First-principles data

- LaCa4Mg in P4/mmm: r²SCAN (remark: doubtful) density of states within about 0.2 eV of the Fermi energy 1.354 states/eV per atom
- Zr2GaC in R3m: HSE density of states within about 0.2 eV of the Fermi energy 0.239 states/eV per atom, average band velocity magnitude at EF 6.277 10⁵ m/s
- Y2AuCu in Amm2: LAK density of states within about 0.2 eV of the Fermi energy 0.774 states/eV per atom, average band velocity magnitude at EF 3.458 10⁵ m/s
- Au2Al in P21/m: N12 density of states within about 0.2 eV of the Fermi energy 0.217 states/eV per atom
- ZrPtSe2Te2 in P3m1, ε_[11-20] = +0.75%, uniaxial: LDA density of states within about 0.2 eV of the Fermi energy 0.237 states/eV per atom
- L21 VFe2Al: LDA density of states within about 0.2 eV of the Fermi energy 0.124 states/eV per atom
- W3MoAl2C2 in P3m1: r2SCAN+SOC density of states within about 0.2 eV of the Fermi energy 0.593 states/eV per atom
- TaNbTiSi6 in P2: AM05 density of states within about 0.2 eV of the Fermi energy 0.247 states/eV per atom
- Zr2Zn3Si in Pmm2: GGA-PBEsol density of states within about 0.2 eV of the Fermi energy 0.424 states/eV per atom
- HfOsCoGa in F-43m: GGA-PBEsol density of states within about 0.2 eV of the Fermi energy 0.255 states/eV per atom, average band velocity magnitude at EF 2.473 10⁵ m/s, VRH shear modulus G 95.41 GPa, polycrystalline Young's modulus (Hill) 250.2 GPa, elastic stiffness coefficient c11 331.2 GPa, elastic stiffness coefficient c12 165.9 GPa
- TiRuAuPt in Pmmm, using the TiRuIrPt cell parameters: r²SCAN density of states within about 0.2 eV of the Fermi energy 0.629 states/eV per atom, average band velocity magnitude at EF 3.562 10⁵ m/s, orientationally averaged unscreened plasma frequency 4.349 eV, direction-averaged resistivity scaling figure of merit (ρ0λ) 11.21 10⁻¹⁶ Ω m²
- ZrTiCo2Cu2In2 in P-4m2: r²SCAN density of states within about 0.2 eV of the Fermi energy 0.876 states/eV per atom
- Y2NiMg in P4/mmm: HISS density of states within about 0.2 eV of the Fermi energy 0.541 states/eV per atom
- CdAg5 in P4/mmm: HSE density of states within about 0.2 eV of the Fermi energy 0.252 states/eV per atom
- WPtCu in P4/nmm: HISS+SOC density of states within about 0.2 eV of the Fermi energy 0.290 states/eV per atom
- MgZr2Rh in P4mm, at 3 GPa: HSE density of states within about 0.2 eV of the Fermi energy 0.368 states/eV per atom, average band velocity magnitude at EF 5.029 10⁵ m/s